HSE06 on r²SCAN+rVV10 geometries run on isolated slab with 5 metal-atom layers built from bulk P42/nmc Hf0.5Zr0.5O2 in the (112) orientation, indices defined for lattice constants 3.6, 3.6, 5.2 Å, hafnium and zirconium occupying alternate planes, nothing adsorbed (remark: not checked against measurements) finished: parent-crystal ΔE vs. bulk monoclinic (P21/c) = 124.8 meV per cation
r²SCAN on r²SCAN+rVV10 geometries run on isolated slab with 5 metal-atom layers built from bulk P42/nmc HfO2 in the (101) orientation, reference cell for hkl: 3.6 × 3.6 × 5.2 Å, O → NH substitutions per face: 4 per 45 Å² (remark: not checked against measurements) finished: parent-crystal ΔE vs. bulk monoclinic (P21/c) = 147.5 meV per cation
one-shot HSE06 on r²SCAN+rVV10 orbitals and geometries run on isolated slab with 3 metal-atom layers built from bulk P42/nmc ZrO2 in the (101) orientation, indices w.r.t. 3.6×3.6×5.2 Å cell, O swapped for 2 F on both sides, 4× per side per 45 Å² (remark: not checked against measurements) finished: parent-crystal ΔE vs. bulk monoclinic (P21/c) = 96.6 meV per cation